Relaxed structures from a DFT study of ZrN (Fm-3m); in uniaxial strain normal to (111)

They can include metastable forms, forms that only their symmetry keeps from distorting, and reference structures, such as a clean host or a free molecule. Many lattices were held, and may come from another functional.

The crystal (ZrN), relaxed in r2SCAN with its uniaxial tensile strain held at 1.2% and no other strain:
{"group": "R-3m", "cell": {"a": 3.243, "c": 8.039}, "sites": [["N", "3b", 0, 0, 0.5], ["Zr", "3a", 0, 0, 0]]}

The crystal (ZrN), relaxed in r2SCAN with its uniaxial tensile strain held at 3% and no other strain:
{"group": "R-3m", "cell": {"a": 3.243, "c": 8.182}, "sites": [["N", "3b", 0, 0, 0.5], ["Zr", "3a", 0, 0, 0]]}

The crystal (ZrN), relaxed in r2SCAN with its uniaxial tensile strain held at 6% and no other strain:
{"group": "R-3m", "cell": {"a": 3.243, "c": 8.42}, "sites": [["N", "3b", 0, 0, 0.5], ["Zr", "3a", 0, 0, 0]]}

The crystal (ZrN), relaxed in r2SCAN with its uniaxial tensile strain held at 9% and no other strain:
{"group": "R-3m", "cell": {"a": 3.243, "c": 8.658}, "sites": [["N", "3b", 0, 0, 0.5], ["Zr", "3a", 0, 0, 0]]}

The crystal (ZrN), relaxed in r2SCAN with its uniaxial tensile strain held at 12% and no other strain:
{"group": "R-3m", "cell": {"a": 3.243, "c": 8.896}, "sites": [["N", "3b", 0, 0, 0.5], ["Zr", "3a", 0, 0, 0]]}

The crystal (ZrN), relaxed in r2SCAN with its uniaxial tensile strain held at 15% and no other strain:
{"group": "R-3m", "cell": {"a": 3.243, "c": 9.135}, "sites": [["N", "3b", 0, 0, 0.5], ["Zr", "3a", 0, 0, 0]]}

The crystal (ZrN), relaxed in r2SCAN with its uniaxial tensile strain held at 18% and no other strain:
{"group": "R-3m", "cell": {"a": 3.243, "c": 9.373}, "sites": [["N", "3b", 0, 0, 0.5], ["Zr", "3a", 0, 0, 0]]}

The crystal (ZrN), relaxed in r2SCAN with its uniaxial tensile strain held at 21% and no other strain:
{"group": "R-3m", "cell": {"a": 3.243, "c": 9.611}, "sites": [["N", "3b", 0, 0, 0.5], ["Zr", "3a", 0, 0, 0]]}

The crystal (ZrN), relaxed in r2SCAN with its uniaxial tensile strain held at 24% and no other strain:
{"group": "R-3m", "cell": {"a": 3.243, "c": 9.85}, "sites": [["N", "3b", 0, 0, 0.5], ["Zr", "3a", 0, 0, 0]]}

The crystal (ZrN), relaxed in r2SCAN with its uniaxial tensile strain held at 27% and no other strain:
{"group": "R-3m", "cell": {"a": 3.243, "c": 10.088}, "sites": [["N", "3b", 0, 0, 0.5], ["Zr", "3a", 0, 0, 0]]}

The crystal (ZrN), relaxed in r2SCAN with its uniaxial tensile strain held at 30% and no other strain:
{"group": "R-3m", "cell": {"a": 3.243, "c": 10.326}, "sites": [["N", "3b", 0, 0, 0.5], ["Zr", "3a", 0, 0, 0]]}

The crystal (ZrN), relaxed in r2SCAN with its uniaxial tensile strain held at 33% and no other strain:
{"group": "R-3m", "cell": {"a": 3.243, "c": 10.565}, "sites": [["N", "3b", 0, 0, 0.5], ["Zr", "3a", 0, 0, 0]]}

The crystal (ZrN), relaxed in r2SCAN with its uniaxial tensile strain held at 36% and no other strain:
{"group": "R-3m", "cell": {"a": 3.243, "c": 10.803}, "sites": [["N", "3b", 0, 0, 0.5], ["Zr", "3a", 0, 0, 0]]}

The crystal (ZrN), relaxed in r2SCAN with its uniaxial tensile strain held at 39% and no other strain:
{"group": "R-3m", "cell": {"a": 3.243, "c": 11.041}, "sites": [["N", "3b", 0, 0, 0.5], ["Zr", "3a", 0, 0, 0]]}

The crystal (ZrN), relaxed in r2SCAN with its uniaxial tensile strain held at 42% and no other strain:
{"group": "R-3m", "cell": {"a": 3.243, "c": 11.279}, "sites": [["N", "3b", 0, 0, 0.5], ["Zr", "3a", 0, 0, 0]]}

The crystal (ZrN), relaxed in r2SCAN with its uniaxial tensile strain held at 45% and no other strain:
{"group": "R-3m", "cell": {"a": 3.243, "c": 11.518}, "sites": [["N", "3b", 0, 0, 0.5], ["Zr", "3a", 0, 0, 0]]}

The crystal (ZrN), relaxed in r2SCAN with its uniaxial tensile strain held at 48% and no other strain:
{"group": "R-3m", "cell": {"a": 3.243, "c": 11.756}, "sites": [["N", "3b", 0, 0, 0.5], ["Zr", "3a", 0, 0, 0]]}

The crystal (ZrN), relaxed in r2SCAN with its uniaxial tensile strain held at 51% and no other strain:
{"group": "R-3m", "cell": {"a": 3.243, "c": 11.994}, "sites": [["N", "3b", 0, 0, 0.5], ["Zr", "3a", 0, 0, 0]]}

The crystal (ZrN), relaxed in PBEsol with its uniaxial tensile strain held at 1.2% and no other strain:
{"group": "R-3m", "cell": {"a": 3.22, "c": 7.981}, "sites": [["N", "3b", 0, 0, 0.5], ["Zr", "3a", 0, 0, 0]]}

The crystal (ZrN), relaxed in PBEsol with its uniaxial tensile strain held at 3% and no other strain:
{"group": "R-3m", "cell": {"a": 3.22, "c": 8.123}, "sites": [["N", "3b", 0, 0, 0.5], ["Zr", "3a", 0, 0, 0]]}

The crystal (ZrN), relaxed in PBEsol with its uniaxial tensile strain held at 6% and no other strain:
{"group": "R-3m", "cell": {"a": 3.22, "c": 8.36}, "sites": [["N", "3b", 0, 0, 0.5], ["Zr", "3a", 0, 0, 0]]}

The crystal (ZrN), relaxed in PBEsol with its uniaxial tensile strain held at 9% and no other strain:
{"group": "R-3m", "cell": {"a": 3.22, "c": 8.596}, "sites": [["N", "3b", 0, 0, 0.5], ["Zr", "3a", 0, 0, 0]]}

The crystal (ZrN), relaxed in PBEsol with its uniaxial tensile strain held at 12% and no other strain:
{"group": "R-3m", "cell": {"a": 3.22, "c": 8.833}, "sites": [["N", "3b", 0, 0, 0.5], ["Zr", "3a", 0, 0, 0]]}

The crystal (ZrN), relaxed in PBEsol with its uniaxial tensile strain held at 15% and no other strain:
{"group": "R-3m", "cell": {"a": 3.22, "c": 9.07}, "sites": [["N", "3b", 0, 0, 0.5], ["Zr", "3a", 0, 0, 0]]}

The crystal (ZrN), relaxed in PBEsol with its uniaxial tensile strain held at 18% and no other strain:
{"group": "R-3m", "cell": {"a": 3.22, "c": 9.306}, "sites": [["N", "3b", 0, 0, 0.5], ["Zr", "3a", 0, 0, 0]]}

The crystal (ZrN), relaxed in PBEsol with its uniaxial tensile strain held at 21% and no other strain:
{"group": "R-3m", "cell": {"a": 3.22, "c": 9.543}, "sites": [["N", "3b", 0, 0, 0.5], ["Zr", "3a", 0, 0, 0]]}

The crystal (ZrN), relaxed in PBEsol with its uniaxial tensile strain held at 24% and no other strain:
{"group": "R-3m", "cell": {"a": 3.22, "c": 9.779}, "sites": [["N", "3b", 0, 0, 0.5], ["Zr", "3a", 0, 0, 0]]}

The crystal (ZrN), relaxed in PBEsol with its uniaxial tensile strain held at 27% and no other strain:
{"group": "R-3m", "cell": {"a": 3.22, "c": 10.016}, "sites": [["N", "3b", 0, 0, 0.5], ["Zr", "3a", 0, 0, 0]]}

The crystal (ZrN), relaxed in PBEsol with its uniaxial tensile strain held at 30% and no other strain:
{"group": "R-3m", "cell": {"a": 3.22, "c": 10.253}, "sites": [["N", "3b", 0, 0, 0.5], ["Zr", "3a", 0, 0, 0]]}

The crystal (ZrN), relaxed in PBEsol with its uniaxial tensile strain held at 33% and no other strain:
{"group": "R-3m", "cell": {"a": 3.22, "c": 10.489}, "sites": [["N", "3b", 0, 0, 0.5], ["Zr", "3a", 0, 0, 0]]}

The crystal (ZrN), relaxed in PBEsol with its uniaxial tensile strain held at 36% and no other strain:
{"group": "R-3m", "cell": {"a": 3.22, "c": 10.726}, "sites": [["N", "3b", 0, 0, 0.5], ["Zr", "3a", 0, 0, 0]]}

The crystal (ZrN), relaxed in PBEsol with its uniaxial tensile strain held at 39% and no other strain:
{"group": "R-3m", "cell": {"a": 3.22, "c": 10.962}, "sites": [["N", "3b", 0, 0, 0.5], ["Zr", "3a", 0, 0, 0]]}

The crystal (ZrN), relaxed in PBEsol with its uniaxial tensile strain held at 42% and no other strain:
{"group": "R-3m", "cell": {"a": 3.22, "c": 11.199}, "sites": [["N", "3b", 0, 0, 0.5], ["Zr", "3a", 0, 0, 0]]}

The crystal (ZrN), relaxed in PBEsol with its uniaxial tensile strain held at 45% and no other strain:
{"group": "R-3m", "cell": {"a": 3.22, "c": 11.436}, "sites": [["N", "3b", 0, 0, 0.5], ["Zr", "3a", 0, 0, 0]]}

The crystal (ZrN), relaxed in PBEsol with its uniaxial tensile strain held at 48% and no other strain:
{"group": "R-3m", "cell": {"a": 3.22, "c": 11.672}, "sites": [["N", "3b", 0, 0, 0.5], ["Zr", "3a", 0, 0, 0]]}

The crystal (ZrN), relaxed in PBEsol with its uniaxial tensile strain held at 51% and no other strain:
{"group": "R-3m", "cell": {"a": 3.22, "c": 11.909}, "sites": [["N", "3b", 0, 0, 0.5], ["Zr", "3a", 0, 0, 0]]}

The crystal (ZrN), relaxed in RPBE with its uniaxial tensile strain held at 1.2% and no other strain:
{"group": "R-3m", "cell": {"a": 3.266, "c": 8.096}, "sites": [["N", "3b", 0, 0, 0.5], ["Zr", "3a", 0, 0, 0]]}

The crystal (ZrN), relaxed in RPBE with its uniaxial tensile strain held at 3% and no other strain:
{"group": "R-3m", "cell": {"a": 3.266, "c": 8.24}, "sites": [["N", "3b", 0, 0, 0.5], ["Zr", "3a", 0, 0, 0]]}

The crystal (ZrN), relaxed in RPBE with its uniaxial tensile strain held at 6% and no other strain:
{"group": "R-3m", "cell": {"a": 3.266, "c": 8.48}, "sites": [["N", "3b", 0, 0, 0.5], ["Zr", "3a", 0, 0, 0]]}

The crystal (ZrN), relaxed in RPBE with its uniaxial tensile strain held at 9% and no other strain:
{"group": "R-3m", "cell": {"a": 3.266, "c": 8.72}, "sites": [["N", "3b", 0, 0, 0.5], ["Zr", "3a", 0, 0, 0]]}

The crystal (ZrN), relaxed in RPBE with its uniaxial tensile strain held at 12% and no other strain:
{"group": "R-3m", "cell": {"a": 3.266, "c": 8.96}, "sites": [["N", "3b", 0, 0, 0.5], ["Zr", "3a", 0, 0, 0]]}

The crystal (ZrN), relaxed in RPBE with its uniaxial tensile strain held at 15% and no other strain:
{"group": "R-3m", "cell": {"a": 3.266, "c": 9.2}, "sites": [["N", "3b", 0, 0, 0.5], ["Zr", "3a", 0, 0, 0]]}

The crystal (ZrN), relaxed in RPBE with its uniaxial tensile strain held at 18% and no other strain:
{"group": "R-3m", "cell": {"a": 3.266, "c": 9.44}, "sites": [["N", "3b", 0, 0, 0.5], ["Zr", "3a", 0, 0, 0]]}

The crystal (ZrN), relaxed in RPBE with its uniaxial tensile strain held at 21% and no other strain:
{"group": "R-3m", "cell": {"a": 3.266, "c": 9.68}, "sites": [["N", "3b", 0, 0, 0.5], ["Zr", "3a", 0, 0, 0]]}

The crystal (ZrN), relaxed in RPBE with its uniaxial tensile strain held at 24% and no other strain:
{"group": "R-3m", "cell": {"a": 3.266, "c": 9.92}, "sites": [["N", "3b", 0, 0, 0.5], ["Zr", "3a", 0, 0, 0]]}

The crystal (ZrN), relaxed in RPBE with its uniaxial tensile strain held at 27% and no other strain:
{"group": "R-3m", "cell": {"a": 3.266, "c": 10.16}, "sites": [["N", "3b", 0, 0, 0.5], ["Zr", "3a", 0, 0, 0]]}

The crystal (ZrN), relaxed in RPBE with its uniaxial tensile strain held at 30% and no other strain:
{"group": "R-3m", "cell": {"a": 3.266, "c": 10.4}, "sites": [["N", "3b", 0, 0, 0.5], ["Zr", "3a", 0, 0, 0]]}

The crystal (ZrN), relaxed in RPBE with its uniaxial tensile strain held at 33% and no other strain:
{"group": "R-3m", "cell": {"a": 3.266, "c": 10.64}, "sites": [["N", "3b", 0, 0, 0.5], ["Zr", "3a", 0, 0, 0]]}

The crystal (ZrN), relaxed in RPBE with its uniaxial tensile strain held at 36% and no other strain:
{"group": "R-3m", "cell": {"a": 3.266, "c": 10.88}, "sites": [["N", "3b", 0, 0, 0.5], ["Zr", "3a", 0, 0, 0]]}

The crystal (ZrN), relaxed in RPBE with its uniaxial tensile strain held at 39% and no other strain:
{"group": "R-3m", "cell": {"a": 3.266, "c": 11.12}, "sites": [["N", "3b", 0, 0, 0.5], ["Zr", "3a", 0, 0, 0]]}

The crystal (ZrN), relaxed in RPBE with its uniaxial tensile strain held at 42% and no other strain:
{"group": "R-3m", "cell": {"a": 3.266, "c": 11.36}, "sites": [["N", "3b", 0, 0, 0.5], ["Zr", "3a", 0, 0, 0]]}

The crystal (ZrN), relaxed in RPBE with its uniaxial tensile strain held at 45% and no other strain:
{"group": "R-3m", "cell": {"a": 3.266, "c": 11.6}, "sites": [["N", "3b", 0, 0, 0.5], ["Zr", "3a", 0, 0, 0]]}

The crystal (ZrN), relaxed in RPBE with its uniaxial tensile strain held at 48% and no other strain:
{"group": "R-3m", "cell": {"a": 3.266, "c": 11.84}, "sites": [["N", "3b", 0, 0, 0.5], ["Zr", "3a", 0, 0, 0]]}

The crystal (ZrN), relaxed in RPBE with its uniaxial tensile strain held at 51% and no other strain:
{"group": "R-3m", "cell": {"a": 3.266, "c": 12.08}, "sites": [["N", "3b", 0, 0, 0.5], ["Zr", "3a", 0, 0, 0]]}
